Computed values

formula	symmetry	system	method	remark	result
4H-carborundum	-	native Si interstitial, Δμ at the growth limit of lowest defect ΔHf	r²SCAN with HSE06 band edges	further charges may be stable	formation energy at the VBM for charge state +4 2.47 eV; formation energy at the VBM for charge state +3 3.96 eV; formation energy at the VBM for charge state +2 4.93 eV; formation energy at the VBM for charge state +1 7.73 eV; formation energy at the VBM for charge state 0 9.98 eV
AgHgAsS3	Cc	(010) surface, ending in S over Hg, from the bulk band edges	HSE06 hybrid DFT	-	valence band maximum below the vacuum level 6.51 eV
Hf2TeS6	C2/m	Pm incorporated on the Te sublattice, Δμ at the growth limit of lowest defect ΔHf	r²SCAN+rVV10 with HSE06 band edges	further charges may be stable	formation energy at the VBM for charge state +1 0.88 eV; formation energy at the VBM for charge state -1 1.41 eV
Cu2Al3	P-3m1	(0001) surface plane, top layer Al, then Cu	r2SCAN meta-GGA	-	surface energy 1.38 J/m^2
Nb3Si2	P4/mbm	dilute Ti solute	r2SCAN meta-GGA	it replaces Nb; with a chemical potential of -1.0 eV for the replaced atom	solution energy relative to the elemental solute -1.53 eV
NH4ScAs2O7	P21/c	S on N's site, in equilibrium with the phases into which the crystal would decompose	r²SCAN with HSE06 band edges	The perfect crystal gains by a distortion that a defect or a carrier set off in another calculation, so it is probably unstable at 0 K, and these numbers are for the undistorted form	formation energy (EF = Eg/2) 2.72 eV
ordered In0.125Al0.875N	Cm	neutral N vacancy, Wyckoff position 4b (0.03, 0.27, 0.19), in the N-rich limit	r2SCAN meta-GGA	-	E_form 4.49 eV
CoAuF6	P-1	(-2 1 2) surface plane, top layer a half-occupied layer of F, then a half-occupied layer of F and F	r²SCAN+U+rVV10	-	computed band gap energy at the crystal face 1.57 eV
Ca2PdO4	Pbam	Pd vacancy	r²SCAN with HSE06 band edges	further charges may be stable	number of singly occupied orbitals in the 0 charge state 2; number of singly occupied orbitals in the -1 charge state 3; number of singly occupied orbitals in the -2 charge state 2; number of singly occupied orbitals in the -3 charge state 1; number of singly occupied orbitals in the -4 charge state 0.00
W2MoSe6	P-6m2	Se vacancy, Wyck. 2h, x/a = 1/3, y/b = 2/3, z/c = 0.41	r²SCAN+rVV10 with HSE06 band edges	further charges may be stable	acceptor level (0/-) above Ev 1.31 eV; acceptor level (0/-) below Ec 0.23 eV
LaNi4B	P6/mmm	(10-10) surface, ending in NiB over 4 Ni	r2SCAN meta-GGA	-	work function φ 5.17 eV
Al4GeO8	C2/m	Al and Ge on each other's sites, charge: 0	r2SCAN meta-GGA	-	energy required to interchange two atoms on nearby lattice sites 0.44 eV